Computed values

gas-phase ion-pair formation e⁻ + AlH2(iPr) → AlH2⁻ + iPr⁺ + e⁻ by CCSD(T)//ωB97X-D3(BJ) (remark: not checked against measurements) → reaction threshold energy from thermochemistry at 0 K 9.35 eV
H transfer from adsorbed SiHI to the Ni/Si-terminated NiSi(010) surface (unit cell with b < a < c) to give SiI* and H* by harmonic transition-state theory on RPBE//rev-vdW-DF2 → log10 k_fwd (s⁻¹) at 200 °C 11.2, log10 k_fwd (s⁻¹) at 300 °C 11.6, log10 k_fwd (s⁻¹) at 400 °C 11.9, log₁₀(k_−1/s⁻¹), reverse step, per site with θ = 1 for each reacting adsorbate, T = 300 °C 7.6
TiN(100) (clean surface), bis(ethylcyclopentadienyl)ruthenium adsorbed on a full inhibitor layer of hexafluoroacetylacetone (enol) (bound by Hhfac → C5HO2F6* + ½ H2; 2.8 per nm²), 1.78 nm² supercell, gas pressure 10 Pa by transition-state theory on optB88-vdW//r²SCAN+rVV10 (remark: not checked against measurements; its electronic state is in doubt; with estimated vibrations) → lg θ_eq for molecular adsorption at 250 °C, with no reactions considered -7.0
otherwise hydrogen-saturated 2×1 silicon (001) surface, band of the Ge-H stretch of GeH2 bonded to two Si (the lower in wavenumber of 2 such; one mode per cell) at the reacting site before the step Cl* + H* → HCl(g) (with one atom from each of two neighbouring top atoms that aren't dimerised (SiH-Cl and GeH-H); each site atom also has an outer H), 2.4 nm² surface cell by r²SCAN+rVV10 (remark: not checked against measurements; this method's intensities are noisy on Si and Ge, and weak ones by twofold or more) → IR intensity per cell with the field normal to the surface 5.0 km/mol
aqueous-phase silicon–nitrogen bond hydrolysis assisted by H3PO4 in silicon nitride modeled as the Si(NHSiH3)(NH2)2-NHSiH3 cluster, extra explicit waters: 3, etchant: 1 M, mechanism: associative by r²SCAN-D4/SMD//B3LYP-D4 (remark: this method missed its lab check; the change with temperature is unreliable; probably overstates the barrier, as another protonated group would leave first; ωB97M-V's Si-N barriers are far below those from measured etch rates) → lg(k/s⁻¹) per bond from Eyring theory at 80 °C and c(etchant) = 1 mol/L 7.6, lg(k/s⁻¹) per bond from Eyring theory at 160 °C and c(etchant) = 1 mol/L 7.8
2-atom iron nucleus on the clean monoclinic HfO2(-111) surface, minimum-energy configuration found, non-reacted with the surface by HSE06+D3(BJ)//r²SCAN+rVV10 (remark: the same calculation in r2SCAN+rVV10 missed its lab check; rests on an intact structure that is metastable against reacting with the surface; the program warned about an electronic state) → energy released per atom when isolated adatoms aggregate into the cluster (positive if exothermic) 0.19 eV, ΔE for detaching one adatom to infinite separation on the surface 0.38 eV
Cl-doped In2O3 (Ia-3, 4.17% of O sites substituted, 1.9×10²¹ cm⁻³), neutral dopants in a periodic supercell, undoped r2SCAN lattice parameters, without SOC by TASK on r²SCAN geometries (remark: not checked against measurements) → Fermi level position above the conduction band edge of the undoped host in the rigid-band approximation (RBA) at the same electron count 1.593 eV, N(E_F) of the undoped host with rigid bands filled to the same electron concentration 2.4e+21 per eV per cm³
gas-phase reaction Al(N(CH3)2)F2 → AlHF2 + CH3NCH2 by transition-state theory on ωB97M(2)//PBE0-D3(BJ) with Lindemann falloff (remark: the same calculation in ωB97M-V missed its lab check on main-group rates; the saddle lies below the separated products) → log10 of the rate constant in s⁻¹ at 300 °C in 100 Pa of N2 -2.2
layered hexagonal (held flat) Al0.75Sc0.25N with In on 4.17% of the cation sites, stress-free, one quasi-random Al34Sc12In2N48 cell by PBEsol (remark: not checked against measurements) → E − E_wz 104.2 meV per formula unit
AlCl3 adsorbed on Al-terminated θ-CuAl2(001) precovered with 15.7 Al per nm², supercell area of 1.46 nm² by rev-vdW-DF2 → net atoms-in-molecules (AIM) charge of the adsorbate -1.19 e, work function shift upon adsorption 0.39 eV, maximum harmonic vibrational wavenumber of the adsorbate 506 cm^-1
Ni + In system (two neutral atoms in free space), spin treatment: unrestricted, state: lowest found by scalar-relativistic ωB97M-V (remark: unlike r2SCAN's) → N_α − N_β at R = 0.35 Å 1, N_α − N_β at R = 0.5 Å 1
CoH(PF3)4* dissociation into CoH(PF3)3* and PF3* on the Co/Si-terminated CoSi(100) surface by optB88-vdW//rev-vdW-DF2 (remark: the same calculation in rev-vdW-DF2 missed its lab check; only an estimate, as no saddle converged) → activation energy from the adsorbed reactant 0.47 eV, apparent activation energy relative to the gas-phase reactant -0.48 eV